DFT results

Al3In4P5Sb2 in #8, neutral In vacancy (VIn) (site 3 of 4), 42-atom cell by AM05 (remark: doubtful: the moment doesn't fit the electron count, so bands are partly filled on this k-mesh) → total spin moment per cell 0.639 Bohr magnetons, maximum site-projected spin moment 0.041 Bohr magnetons
W2Ta2S7Se in #8 by r2SCAN → mean density of states in a window of roughly ±0.4 eV centred on E_F 0.265 states/eV per atom
FeRuP4 in #10, (110) face, 12.2 Å film by HISS → electron affinity (EA) 4.9 eV
La4SnSe3 in I4/mmm, Ti substituting for Sn, 1 in 4 by HSE06 → total spin moment per cell 2.616 Bohr magnetons, maximum site-projected spin moment 1.953 Bohr magnetons